According to LAK, a (110)-oriented film of Si<sub>2</sub>N<sub>2</sub>O (ca. 9 Å thick, outermost nitrogen exchanged for antimony) has a conduction band minimum below the vacuum level of 4.2 eV. At the HSE06@PBE level, a sheet of 1T-HfS2 in P-3m1 (1 layer) shows a conduction band minimum below the vacuum level of 4.8 eV. According to PBEsol+D3, a 2D slab of alpha-MgCl<sub>2</sub> (3 ML) has a conduction band minimum below the vacuum level of 2.7 eV. According to PW91, a (11-20)-oriented CdZnS<sub>2</sub> surface in R3m, no. 160 (7.9 Å slab) has a conduction band minimum below the vacuum level of 3.9 eV.